Calculated properties

Fe1 Ni4 Pt3 in Immm by PET-OMat-S (machine-learned potential) -> bulk modulus 213 GPa